First-principles data

- rhombohedral NaTaS₃ (#161): PBEsol directionally averaged hole effective mass (harmonic mean) 0.798 m_e
- CaCd2ZnO4 (Cm): PBEsol directionally averaged hole effective mass (harmonic mean) 0.493 m_e
- BaSrHf2O6 (P4/mmm), +3% biaxial strain in the (110) plane, other dimensions held: PBEsol (remark: doubtful) directionally averaged hole effective mass (harmonic mean) 1.248 m_e
- orthorhombic Sn₃GeO₈ (#47), +2.25% [001]/[010] shear strain: PBE directionally averaged hole effective mass (harmonic mean) 2.154 m_e, strain energy Es 0.716 meV/atom, shear stress 0.858 GPa
- orthorhombic GeSc₂Se₂Te₂ (#44), -3.6% uniaxial strain parallel to [001]: PBE directionally averaged hole effective mass (harmonic mean) 0.258 m_e, strain energy Es 12.58 meV/atom, longitudinal stress in uniaxial tension (+) or compression (−) -4.576 GPa
- trigonal Cd₃S₂Se (#156): r2SCAN directionally averaged hole effective mass (harmonic mean) 0.367 m_e
- monoclinic HfSnTi₂O₈ (#3): PBE (remark: doubtful) directionally averaged hole effective mass (harmonic mean) 2.839 m_e
- trigonal Ca₂BiCl (#156): WC (remark: doubtful) directionally averaged hole effective mass (harmonic mean) 0.653 m_e
- orthorhombic WMoO₆ (#25): PBEsol (remark: doubtful: the gap is so narrow that the bands may be inverted) directionally averaged hole effective mass (harmonic mean) 1.666 m_e
- trigonal MgZnO₂ (#156), +2% (10-10) biaxial strain: PBEsol (remark: doubtful) directionally averaged hole effective mass (harmonic mean) 0.731 m_e
- triclinic LiGaMo₂O₈ (#2): r2SCAN (remark: doubtful: two programs disagree under PBEsol) directionally averaged hole effective mass (harmonic mean) 6.144 m_e
- cubic Rb₃ScCl₆ (#225): r2SCAN (remark: doubtful) directionally averaged hole effective mass (harmonic mean) 2.682 m_e
- Zn2SSe (P3m1), +0.5% biaxial strain in the (0001) plane: PBE+U directionally averaged hole effective mass (harmonic mean) 0.360 m_e, strain energy Es 0.422 meV/atom, average in-plane normal stress (+ tensile, − compressive) 0.643 GPa
- rhombohedral Zn₂SnSiO₆ (#146), +2% (11-20) biaxial strain: r2SCAN directionally averaged hole effective mass (harmonic mean) 2.789 m_e, strain energy Es 8.694 meV/atom, average in-plane normal stress (+ tensile, − compressive) 7.196 GPa
- monoclinic Cs₆ZnSnSe₆ (#8), lattice fixed to that of Cs₆ZnSnS₆: PBE (remark: doubtful) directionally averaged hole effective mass (harmonic mean) 2.076 m_e
- orthorhombic MgCd₂SnO₄ (#38), +1% uniaxial strain parallel to [010]: r2SCAN+D3(BJ) directionally averaged hole effective mass (harmonic mean) 0.721 m_e, strain energy Es 0.239 meV/atom, longitudinal stress in uniaxial tension (+) or compression (−) 0.642 GPa
- orthorhombic HfSnO₄ (#30): LDA+U (remark: doubtful) directionally averaged hole effective mass (harmonic mean) 2.263 m_e
- Sn₂GeSe₆, isolated sheet, +3% in-plane biaxial strain: PBEsol directionally averaged hole effective mass (harmonic mean) 0.352 m_e, strain energy Es 17.99 meV/atom, mean normal membrane stress (tension positive) 2.258 N/m
- W3MoS8 (P-6m2), +1.5% biaxial strain in the (0001) plane: GFN1-xTB (tight binding) directionally averaged hole effective mass (harmonic mean) 0.653 m_e, strain energy Es 5.363 meV/atom, average in-plane normal stress (+ tensile, − compressive) 3.232 GPa
- KScHf2O6 (Pmm2): r2SCAN directionally averaged hole effective mass (harmonic mean) 1.831 m_e
- orthorhombic NaLaHf₂O₆ (#25): PBE (remark: doubtful) directionally averaged hole effective mass (harmonic mean) 1.609 m_e
- monoclinic LiAsP₃O₁₀H (#5): r2SCAN directionally averaged hole effective mass (harmonic mean) 1.193 m_e
- MgCdAlGa3O8 (R3m): PBEsol (remark: doubtful) directionally averaged hole effective mass (harmonic mean) 1.103 m_e
- rhombohedral Zn₃PbO₄ (#160): LDA directionally averaged hole effective mass (harmonic mean) 0.564 m_e
- orthorhombic SnZnO₂ (#36): rev-vdW-DF2 directionally averaged hole effective mass (harmonic mean) 0.645 m_e
- monoclinic In₂GaAlO₆ (#8), -1.2% (100) biaxial strain: mBJ (remark: doubtful) directionally averaged hole effective mass (harmonic mean) 2.078 m_e
- orthorhombic Sc₂GaAlN₄ (#25): PBE directionally averaged hole effective mass (harmonic mean) 0.476 m_e
- monoclinic InAl₂As₂Sb (#8): PBEsol directionally averaged hole effective mass (harmonic mean) 0.113 m_e
- orthorhombic Cd₃SSeTe (#44): TPSS directionally averaged hole effective mass (harmonic mean) 0.207 m_e
- rhombohedral GeSi₉ (#160): r2SCAN+rVV10 directionally averaged hole effective mass (harmonic mean) 0.212 m_e
- orthorhombic PbGeO₃ (#63): PBE+D3(BJ) directionally averaged hole effective mass (harmonic mean) 1.211 m_e, shear modulus (VRH average) 64.70 GPa, E_Hill 162.1 GPa, Poisson's ratio νH in the Hill approximation 0.253
- rhombohedral InAl₄N₅ (#160), lattice fixed to that of InGa₄N₅: LAK directionally averaged hole effective mass (harmonic mean) 0.764 m_e